Simulation summary

- Ga3AlP3N in Amm2: GFN1-xTB (tight binding) (remark: without LO-TO splitting) highest Γ-point phonon frequency 366 cm⁻¹
- TaAlCo₄ in F4̄3m, keeping the TaNiCo₄ lattice: PBEsol+DMFT largest screened d-shell local moment in the paramagnetic phase 0.255 μ_B, max. instantaneous d moment 1.456 μ_B, m*/m_band 1.454
- ZnSiN₂ (zinc silicon nitride) in R3m, (101̄0) in-plane biaxial strain of -1.5%, no out-of-plane cell relaxation: PET-OMat-S+D3(BJ) (machine-learned potential) strain energy 6.609 meV atom⁻¹, mean in-plane stress (negative in compression) -6.987 GPa
- delta-AuSn in P6₃/mmc, ε_biax = +2.4% in the (0001) plane: DFT (r2SCAN) lattice strain Δd/d0 of the (0001) planes -1.344 %
- ZrTiSe₆ in Pm: HSE06+D3(BJ) atomic volume 21.2 Å3/atom
- pilsenite (Bi₄Te₃), pressure: 1.5 GPa: r2SCAN+D3(BJ) a-axis lattice constant 4.409 Å, lattice constant c 41.81 Å, ρ 8.628 g/cm³, nearest-neighbor distance averaged over all atoms 3.075 Å, mean distance between the Bi site and its first-shell neighbors 3.105 Å [lab value: Bi4Te3 (laitakarite type, R-3m) at ambient pressure: a = 4.43, c = 41.87 Å; Bi4Te3 (pilsenite, R-3m) at ambient pressure: density 8.45 g/cm³]
- MgLa₂SiO₆ in R3̄: PET-OMat-S (machine-learned potential) lowest optical-branch frequency at the BZ center (negative for an imaginary mode) 75.62 cm⁻¹, direction-averaged lattice contribution to the thermal conductivity at 300 K 3.449 W/(m·K), lattice thermal conductivity perpendicular to the c axis at 300 K 3.221 W/(m·K), lattice thermal conductivity parallel to c (300 K) 3.905 W/(m·K), lattice thermal conductivity (κxx + κyy + κzz)/3 at 300 K with one isotope per element 3.472 W/(m·K)
- IrNiSi in P4₂/mmc: DFT-PBEsol bulk resistivity at room temperature 6.3 μΩ cm
- BaCu₂Te₂ in P3̄m1, keeping the SrCu₂Te₂ lattice: DFT (r2SCAN) lowest optical-branch frequency at the BZ center (negative for an imaginary mode) 46.01 cm⁻¹
- TaNbCS₂ in C2/m, keeping the TaNbCSe₂ lattice: HISS density of electronic states g(E) within roughly 0.2 eV on either side of the Fermi level 0.231 states/eV per atom
- CoNiZnSn in F4̄3m: HSE12s density of electronic states g(E) within roughly 0.2 eV on either side of the Fermi level 0.212 states/eV per atom, near-EF spin polarization -5.61 %, maximum atom-resolved spin moment 1.935 μ_B
- SnIn2S2Te2 in R3m: DFT (LDA) atomic volume 25.6 Å3/atom